DFT results

Mg2Rb2CsCl7 in I4/mmm, no. 139 was studied in r²SCAN+rVV10, where its incompressibility equals 30 GPa. 2H-NiBaO3 was studied in r²SCAN+rVV10, where its incompressibility equals 104 GPa. Within r²SCAN+rVV10, VSbO5 in P21/c, no. 14 is found to have an incompressibility of 146 GPa. Al3CuO6 in R3, no. 146 was studied in r²SCAN, where its incompressibility equals 242 GPa. Within r²SCAN, Ni2AlGe in P21 is found to have an incompressibility of 169 GPa. Within r²SCAN+rVV10, InOCl in R3m, no. 160 is found to have an incompressibility of 57 GPa. IrCa3O6 in R-3, no. 148 was studied in r²SCAN, where its incompressibility equals 115 GPa. GeI2 in P-3m1, no. 164 was studied in r²SCAN+D4, where its incompressibility equals 16 GPa. Rh6Ti2B in Fm-3m, no. 225 was studied in r²SCAN, where its incompressibility equals 251 GPa. Au4Ti4C3 in R-3m, no. 166 was studied in r²SCAN, where its incompressibility equals 180 GPa. Sr2Si5N8 in Pnma, no. 62 was studied in r²SCAN, where its incompressibility equals 165 GPa. Within r²SCAN, Cu4As7TeO24 in C2, no. 5 is found to have an incompressibility of 142 GPa. Within r²SCAN+U+rVV10, Fe9O10 in P-1 is found to have an incompressibility of 142 GPa. Within r²SCAN, Al2Ti2N in R-3m, no. 166 is found to have an incompressibility of 143 GPa. Within r²SCAN, Cu9O4 in R-3m, no. 166 is found to have an incompressibility of 79 GPa. Bi4Zn3RhHf12Cs in Amm2, no. 38 was studied in r²SCAN+rVV10, where its incompressibility equals 64 GPa. Within GGA-PBEsol, La4CuGaAs2F2 in P63/mmc is found to have an incompressibility of 76 GPa. AlBeMnMo2Nb2Si in Ima2, no. 46 was studied in r²SCAN, where its incompressibility equals 186 GPa. Within r²SCAN+rVV10, Cd3Ca5O8 in R-3m, no. 166 is found to have an incompressibility of 131 GPa. Within r²SCAN, PdHoSb in P63mc, no. 186 is found to have an incompressibility of 95 GPa. perovskite VYO3 in Pnma, no. 62 was studied in r²SCAN+U, where its incompressibility equals 198 GPa. RhEr3B4 in P-6m2, no. 187 was studied in r²SCAN, where its incompressibility equals 148 GPa. BiPd4 in R-3m, no. 166 was studied in r²SCAN, where its incompressibility equals 150 GPa. Within r²SCAN, AlBe2YB12 in C2/c, no. 15 is found to have an incompressibility of 192 GPa.